We ran transition-state theory on r2SCAN+rVV10 on the reaction C8H10N* + H2 → PhNMe2 + H* at a full inhibitor layer of N,N-dimethylaniline (bound by PhNMe2 → C8H10N* + ½ H2; 2.0 per nm²) on clean molybdenum (110) surface (1.54 nm² cell, gas at 10 Pa) (remark: this method missed its lab check on layers' densities and losses) and found that its common logarithm of k$_{des}$ in s⁻¹ for the volatile product at 250 °C is -7.1 and its log10 of the reaction probability per surface collision at 250 °C is -19.4. We ran transition-state theory on rev-vdW-DF2//r2SCAN+rVV10 on the reaction [C4H9S]* + ZnEt2 → Et* + [C4H9S]ZnEt (ZnEt2 = diethylzinc) at a full inhibitor layer of butanethiol (bound by BuSH + OH* → C4H9S* + H2O; 3.3 per nm²) on amorphous HfO$_2$ surface with an OH density of 6.7 nm⁻² (1.19 nm² cell, gas at 10 Pa) (remark: not checked against measurements; from a constrained structure, not a true saddle; in the adsorbed product the ligand only bridges to the surface; one patch of a glass that a learned potential made; the constraint may raise the top; with estimated vibrations) and found that its log10 of the net rate per site in s⁻¹ at 150 °C, ignoring competing reactions is -6.4, its log10 of the net rate per site in s⁻¹ at 250 °C, ignoring competing reactions is -4.6 and its log10 of the net rate per site in s⁻¹ at 350 °C, ignoring competing reactions is -3.9. When the reaction Si3H8 → SiH(SiH3)2* + H* (with one of the surface's OH pulled off it and onto the Si in the product's settled form, so that the unit has no bond to the surface) on amorphous Al2O3 with 7.2 OH per nm² (1.11 nm² cell, gas at 10 Pa) is calculated with transition-state theory on rev-vdW-DF2//r2SCAN+rVV10 (remark: this method missed its lab check on sticking probabilities; a higher saddle may lie on the way; a product has no bond to the surface, and might desorb; includes a surface proton's move; one patch of a glass that a learned potential made; the product can fall back, so it assumes a further step that takes 1 s; the slab has a lower form; with estimated vibrations), the log10 of the net rate per site in s⁻¹ at 150 °C, ignoring competing reactions is -13.2, the log10 of the net rate per site in s⁻¹ at 250 °C, ignoring competing reactions is -13.5, the log10 of the net rate per site in s⁻¹ at 350 °C, ignoring competing reactions is -13.7 and the log10 of the net rate per site in s⁻¹ at 450 °C, ignoring competing reactions is -13.9. We ran transition-state theory on rev-vdW-DF2//r2SCAN+rVV10 on the reaction HfCp2Me2 → Hf(C5H5)Me2* + C5H5* (HfCp2Me2 = bis(cyclopentadienyl)dimethylhafnium) at a full inhibitor layer of acetic acid (bound by AcOH → C2H3O2* + ½ H2; 7.6 per nm²), less one molecule per cell, on clean ruthenium (0001) surface (1.57 nm² cell, gas at 10 Pa) (remark: not checked against measurements; a surface atom is drawn up, over an unknown barrier; from a constrained structure, not a true saddle; its electronic state is in doubt; with estimated vibrations) and found that its log10 k$_{fwd}$ (k$_{fwd}$ in s⁻¹, adsorbed reactant) at 250 °C is -49.3. We ran transition-state theory on r2SCAN+rVV10 on trimethylgallium adsorbed on a full inhibitor layer of aniline (bound by aniline → C6H6N* + ½ H2; 4.5 per nm²), less one molecule per cell, on bare TiN(100) (1.78 nm² cell) (remark: not checked against measurements; with estimated vibrations) and found that its Arrhenius activation energy for molecular desorption (250 °C) is 0.70 eV, its base-10 logarithm of the Arrhenius A factor for non-dissociative desorption in s⁻¹ at 250 °C is 16.1, its log10[k$_{des}$,mol (s⁻¹)] at 150 °C is 7.7, its log10[k$_{des}$,mol (s⁻¹)] at 250 °C is 9.3 and its log10[k$_{des}$,mol (s⁻¹)] at 350 °C is 10.4. We ran r2SCAN+rVV10 on the reaction Ru(dmpd)* + H2 → RuH* + Hdmpd on amorphous MoO3 with 4.1 OH per nm² (a model of molybdenum's native oxide), carrying the product of O-H* + Ru(dmpd)2 → O-Ru(dmpd)* + Hdmpd (1.46 nm² cell) (remark: not checked against measurements; its electronic state is in doubt; one patch of a glass that a learned potential made; the precursor's own reaction is doubtful) and found that its reaction energy including product desorption, relative to the separated reactants is 2.15 eV. When the reaction [C2H5O]* + MoO2Cl2 → Cl* + [C2H5O]MoO2Cl* at a full inhibitor layer of ethanol (bound by EtOH → C2H5O* + ½ H2; 6.7 per nm²), less one molecule per cell, on clean tungsten (110) surface (1.48 nm² cell, gas at 10 Pa) is calculated with transition-state theory on r2SCAN+rVV10 (remark: not checked against measurements; from a constrained structure, not a true saddle; other bonds change too; the adsorbed precursor is ionized, so this holds only at about one per cell; the reference layer relaxed to a lower form; the top may be a constrained point on the way into the layer; with estimated vibrations), the log10 of the net rate per site in s⁻¹ at 250 °C, ignoring competing reactions is 4.2, the log10 of the net rate per site in s⁻¹ at 400 °C, ignoring competing reactions is 3.6 and the log10 of the net rate per site in s⁻¹ at 550 °C, ignoring competing reactions is 3.0. We ran rev-vdW-DF2//r2SCAN+rVV10 on the reaction C2H5S2* → C2H4S + SH* at a full inhibitor layer of 1,2-ethanedithiol (bound by ethanedithiol → C2H5S2* + ½ H2; 6.1 per nm²) on clean copper (111) surface (1.48 nm² cell) (remark: r2SCAN+rVV10 missed its lab check on layers' densities and losses) and found that its heat of reaction at the DFT energy level (ΔE), to adsorbed products is 0.97 eV, its energy change of reaction, with the gaseous product released from the surface is 1.40 eV and its E$_{des}$ of the gaseous product is 0.43 eV. When the reaction Mo(PhEt)(PhEt·H)* + H2 → MoH(PhEt)(PhEt·H)* + H* (with that H on an atom that held the fragment, and then MoC16H22 leaves to the gas) on amorphous SiO$_2$ carrying chemisorbed O-Mo(PhEt)(PhEt·H)* (from Mo(PhEt)2 + O-H*, H added to one PhEt), 4.1 OH per nm² (1.45 nm² cell, gas at 10 Pa) is calculated with transition-state theory on r2SCAN+rVV10 (remark: not checked against measurements; a lower path may exist; an approximate top, which may be no true saddle; an upper limit; one patch of a glass that a learned potential made; the precursor's own reaction is doubtful; the saddle covers only part of the step; the slab has a lower form), the log10 of the net rate per site in s⁻¹ at 150 °C, ignoring competing reactions is -8.3, the log10 of the net rate per site in s⁻¹ at 250 °C, ignoring competing reactions is -6.1, the log10 of the net rate per site in s⁻¹ at 350 °C, ignoring competing reactions is -4.6 and the log10 of the net rate per site in s⁻¹ at 450 °C, ignoring competing reactions is -3.5. When the reaction MoO2Cl2 → MoO2Cl* + Cl* at a full inhibitor layer of acetylacetone (enol) (bound by Hacac + OH* → C5H7O2* + H2O; 2.8 per nm²), less one molecule per cell, on wurtzite-type CoO(0001) surface with a bridging OH coverage of 5.7 nm⁻² (model of the native oxide of Co) (1.40 nm² cell) is calculated with r2SCAN+rVV10 (remark: not checked against measurements), the energy of the adsorbed products relative to the separated reactants is -2.72 eV. When the reaction Ru(dmpd)* + H2 → RuH* + Hdmpd on hydroxylated monoclinic ZrO2(-111), with 4.5 bridging OH per nm², carrying the product of O-H* + Ru(dmpd)2 → O-Ru(dmpd)* + Hdmpd (1.33 nm² cell) is calculated with ωB97M-V//r2SCAN+rVV10 (remark: not checked against measurements; a structure isn't fully relaxed; the precursor's own reaction is doubtful), the reaction energy including product desorption, relative to the separated reactants is 3.29 eV and the E$_{des}$ of the gaseous product is 3.15 eV. We ran transition-state theory on HSE06-D3(BJ)//r2SCAN+rVV10 on the reaction MoOCl3* + H2 → MoHOCl2* + HCl on (0001) face of AlN with NH$_2$ on three quarters of the surface aluminum atoms and NH$_3$ on the remainder, after MoOCl$_4$ converts one N-H* site to N-MoOCl$_3$* with loss of HCl (1.00 nm² cell, gas at 10 Pa) (remark: not checked against measurements; the polar slab has an unscreened field; the precursor's own reaction is doubtful) and found that its log10 of the net rate per site in s⁻¹ at 150 °C, ignoring competing reactions is -8.1 and its log10 of the net rate per site in s⁻¹ at 250 °C, ignoring competing reactions is -6.0.